Formula & Method & Remark & lg(k_des/s⁻¹) at T = 200 °C & lg(k_des/s⁻¹) at T = 300 °C & lg(k_des/s⁻¹) at T = 400 °C \\
\hline
CH3CH(CH3)NCHCH3* on Ni/Si-terminated NiSi(111) & detailed balance with unit sticking on optB88-vdW//rev-vdW-DF2 & the same calculation in rev-vdW-DF2 missed its lab check on binding energies & -3.5 & 0.4 & 3.2 \\
C2H6(ads) on Pt(111) & detailed balance with unit sticking on r²SCAN+rVV10//rev-vdW-DF2 & the same calculation in rev-vdW-DF2 missed its lab check on binding energies & 10.2 & 10.8 & 11.2 \\
SiBr2I2 adsorbed on Si-terminated C54-TiSi2(111) & detailed balance with unit sticking on optB88-vdW//rev-vdW-DF2 & the same calculation in rev-vdW-DF2 missed its lab check on binding energies & 10.0 & 11.2 & 12.1 \\
surface-bound WBr5 on silicon-terminated tetragonal WSi2(112) & detailed balance with unit sticking on rev-vdW-DF2 & this method missed its lab check on binding energies & -17.2 & -11.1 & -6.8 \\